DFT results

Calculations on antifluorite sodium oxide(1 1 1) surface (thickness t = 16.0 Å) with DFT-PBE yield an E<sub>vac</sub> − E<sub>VBM</sub> of 2.76 eV. Experimentally, the (110) surface of GaSb (F-43m) has an ionisation energy of 4.79 eV (single crystal, (110) face, 1x1 surface). With DFT-PBE, we obtain for the (110) surface of zinc-blende GaSb (F-43m) (8.6 Å film) an E<sub>vac</sub> − E<sub>VBM</sub> of 4.43 eV. With DFT-r2SCAN, we obtain for PbMgSeTe(11-20) surface (R3m) (thickness t = 6.4 Å) an E<sub>vac</sub> − E<sub>VBM</sub> of 4.79 eV. Calculations on hafnium oxide(1 0 0) surface (C2/m) (thickness t = 6.3 Å) with DFT-PBE yield an E<sub>vac</sub> − E<sub>VBM</sub> of 5.62 eV.